Simulation summary

Compound & Space group & Case & Theory & Remark & Result \\
\hline
freestanding (101)-oriented tetragonal HfO$_{2}$ (P42/nmc) thin film with a thickness of 6 cation layers & - & indexed on a 3.6 × 3.6 × 5.2 Å cell, bare, doped with 1 Si for Hf per 45 Å² cell, dopants in the second cation layer & r2SCAN+rVV10 & this method missed its lab check & Si segregation energy relative to the slab centre (negative if favourable) -0.106 eV per Si \\
fcc Cu Σ3(112)[1-10] symmetrical tilt grain boundary with Zn solute & - & on a Cu site at a distance of 3.2 Å from the grain boundary plane, 1 solute atom per 0.63 nm² of boundary & r2SCAN meta-GGA & this method missed its lab check & energy change on moving the solute from a substitutional site in bulk Cu to the segregation site -0.04 eV \\
a-HfO$_{2}$ with a surface OH coverage of 6.7 per nm² & - & reaction O-H* + TiCl4 → O-TiCl3* + HCl, cell footprint 1.19 nm² & HSE06-D3(BJ)//r2SCAN+rVV10 & r2SCAN+rVV10 missed its lab check on barriers; one patch of a glass that a learned potential made & saddle-point energy relative to the isolated reactants -1.55 eV \\
TaP (tantalum phosphide) & I4$_{1}$md & free-standing (100) slab, 0.66 nm thick,, 4-atomic-layer-thick film & r2SCAN meta-GGA & not checked against measurements & per-atom excess energy E$_{exc}$ vs. bulk (0 K) 0.836 eV per atom; effective surface energy γ$_{eff}$ at 0 K (excess energy per nominal area) 2.83 J/m² \\
amorphous Al$_{2}$O$_{3}$ bearing 7.2 fluorine atoms per square nanometer & - & C atom (bonded to O and Co; C-O 1.18 Å, C-Co 1.67 Å) of intact adsorbed CoCp(CO)2, adsorption density 0.90 nm⁻² & r2SCAN+rVV10 & one small patch, and a learned potential made the glass; the surface is metastable, as it has a lower form; a bond of the surface opens & height above the topmost non-hydrogen atom of the adsorbate-free surface 0.7 Å \\
ZnInGaO$_{4}$ (indium gallium zinc oxide) & R3m & scandium at the gallium position, ordered host, 1×10²⁰ defects per cm³ in charge state 0 & HSE06 (partly with r2SCAN force constants) + T-matrix and Boltzmann transport & the same calculation in r2SCAN missed its lab check; the real, disordered material conducts heat much less well & κ$_{L}$ (⊥ c, 300 K) 27.6 W/(m·K); c-axis lattice thermal conductivity κ$_{L}$ at 300 K 19.4 W/(m·K) \\
gas-phase dissociative ionization e⁻ + SnMeI → SnI⁺ + CH3 + 2 e⁻ & - & - & r2SCAN-D4//ωB97X-D3(BJ) & not checked against measurements & E$_{th}$ (thermochemical, 0 K) 9.15 eV \\
amorphous hydrogenated silicon with 10 at.% hydrogen content (simulated as H$_{12}$Si$_{108}$) & - & reaction Si-Si + H2O → Si-OH + H-Si of one molecule with one Si-Si bond, at a 2.35 Å bond chosen as representative, where the Si under attack is bound to 4 Si and the departing Si to 4 Si, the latter's back bonds at 98°, 100° and 102° to the bond & r2SCAN+rVV10 & barely checked against measurements; a learned potential made the glass; other bonds change too; some cells of the glass have a lower form; probably about 0.2 eV too low, to judge by coupled cluster on molecules; the highest of 3 saddles & transition-state energy relative to the gas-phase molecule and pristine glass 2.00 eV \\
reaction Sc(NH$_{2}$)$_{2}$(g) + e⁻ → Sc(NH$_{2}$)(g) + NH$_{2}$⁺(g) + 2e⁻ & - & - & PBE0-D3(BJ)//ωB97X-D3(BJ) & not checked against measurements & E$_{th}$ (thermochemical, 0 K) 15.02 eV \\
a-SiO$_{2}$ with a surface OH coverage of 4.1 per nm² & - & butanoic acid adsorbed, surface cell area 1.45 nm², p = 10 Pa & transition-state theory on rev-vdW-DF2//r2SCAN+rVV10 & not checked against measurements; one patch of a glass that a learned potential made; the slab has a lower form & lg θ$_{eq}$ for molecular adsorption at 250 °C, with no reactions considered -3.1 \\
one H2S molecule on free-standing monolayer h-BN with a triangular nine-atom hole (six B and three N) whose 9 rim atoms each carry one H & - & at the transition state for passing through & r2SCAN+rVV10 & - & adsorbate harmonic frequency with the sheet frozen (7th highest mode) 129 1/cm \\
CH$_{3}$CH(CH$_{3}$)OH adsorbed on the N/Ti termination of TiN(100) & - & - & r2SCAN+rVV10//rev-vdW-DF2 & the same calculation in rev-vdW-DF2 missed its lab check & E$_{ad}$ (negative = bound) -0.94 eV; formation energy E$_{f}$ with respect to gaseous CH$_{4}$, H$_{2}$O and H$_{2}$ 1.43 eV \\
gas-phase dissociation TaEtCl3⁺ (rearranged) → TaCl3⁺ + C2H5 & - & - & ωB97M-V//ωB97X-D3(BJ) & not checked against measurements & dissociation energy D_0 3.60 eV \\
pair of neutral Sn atoms in vacuum & - & pair potential normalized to the Coulomb repulsion of the bare nuclei, lowest electronic state obtained & scalar-relativistic r2SCAN & not checked against measurements & interatomic screening function at 0.8 Å separation 0.0157; interatomic screening function at 0.9 Å separation 0.0113; interatomic screening function at 1 Å separation 0.00799; interatomic screening function at 1.1 Å separation 0.00557; interatomic screening function at 1.2 Å separation 0.00386; interatomic screening function at 1.3 Å separation 0.00268 \\
Si$_{3}$N$_{4}$/GaN system (polar GaN orientations) & - & Si atom (bonded to 4 N at 1.69 to 1.81 Å; 2.9 Å from the defect's centre; 3.2 Å into the amorphous Si3N4 from the interface at the N face (000-1) of GaN) at an N vacancy (charge +1; 5.5 Å into the amorphous Si3N4 from the interface at the Ga face (0001) of GaN) in a stack & HSE06 ΔSCF & atoms' shifts narrowly missed their lab check; one small model of the interface; the frozen core made Si's shifts 12% too large in test molecules & ΔBE(Si 2p) vs. the interior mean of defect-free amorphous Si$_{3}$N$_{4}$ 0.92 eV \\
a 5-layer stack of WSe2 in AbA BcB CaC BcB CbC stacking & - & sites lettered from the bottom, anions in capitals & DFT-LDA & not checked against measurements; the LDA lacks long-range dispersion & interlayer E$_{bind}$ (per interface) 12.69 meV/Å² \\